When In2AuEu [Cmcm] (element: In) is calculated with r²SCAN, with a core hole, the mean In 3d5/2 core-level binding energy from core-hole calculations is 443.79 eV and the maximum In 3d5/2 BE difference between sites is 0.00 eV.